Simulation summary

At the r2SCAN0 level, RbLi4F5 [Cmmm] shows a theoretical E_g of 10.96 eV. At the r²SCAN level, Ca2EuVO6 [R-3] shows a density of 4.92 g/cm3, a decomposition energy ΔE_d (compound minus competing phases) of 153 meV atom⁻¹ and an E_coh of 5.77 eV/atom.